{"compound": "HfCuGe2", "space_group": "P4/nmm, No. 129", "method": "r2SCAN meta-GGA", "bulk elastic modulus [GPa]": 131}